First-principles data

Formula, Space group, Theory, Result
NbIrGa, "P-62m, hexagonal", r2SCAN meta-GGA, distance between the nearest iridium and gallium atoms 2.63 angstrom; distance between the nearest niobium and iridium atoms 2.73 angstrom
Gd3Ta2N6, "I4/mmm, tetragonal", r2SCAN meta-GGA, distance between the nearest tantalum and nitrogen atoms 1.93 angstrom; distance between the nearest gadolinium and nitrogen atoms 2.28 angstrom
MgPd3Au2, Cmmm, r2SCAN meta-GGA, distance between the nearest magnesium and palladium atoms 2.71 angstrom; distance between the nearest palladium and gold atoms 2.75 angstrom
Co2Te3Se, "C2/m, monoclinic", r2SCAN+rVV10, distance between the nearest cobalt and selenium atoms 2.37 angstrom; distance between the nearest cobalt and tellurium atoms 2.51 angstrom